DFT results

HfO₄Zr in Pc, Ga_Hf-C_O pair, an ordered alloy, in its lowest form at each charge by HSE (remark: not checked against measurements) -> lowest principal value of the elastic dipole (positive if it expands the crystal) (charge +1, Fermi level at the valence band top) -2.2 eV, middle principal value of the elastic dipole (positive if it expands the crystal) (charge +1, Fermi level at the valence band top) 5.4 eV, highest principal value of the elastic dipole (positive if it expands the crystal) (charge +1, Fermi level at the valence band top) 10.7 eV
diamond cubic Si in Fd3̄m, In_Si-Au_Si pair, charge +1, spin 1/2, about Cs symmetry, nucleus: Si with 3 Si at 2.34 to 2.35 Å and 1 Au at 2.40 Å, with the most spin by r2SCAN on HSE06 geometries (remark: the isotropic part lacks core polarization) -> isotropic ²⁹Si hyperfine coupling a -57.0 MHz, axial ²⁹Si hyperfine coupling b (A∥ = a + 2b) -24.6 MHz
non-crystalline In–Ga–Zn oxide with [In]:[Ga]:[Zn] = 3:2:1, O atom (bonded to 3 Ga at 1.83 to 1.89 Å), defect-free, quenched sample 5 by r2SCAN with semicore states (remark: such values missed their lab check; a learned potential made the glass) -> quadrupole coupling C_Q of ¹⁷O 5.21 MHz
single Sb adatom on clean GaAs(110), unreacted with the surface by r2SCAN+rVV10 (remark: this method missed its lab check) -> binding energy against the free atom (positive if bound) 1.91 eV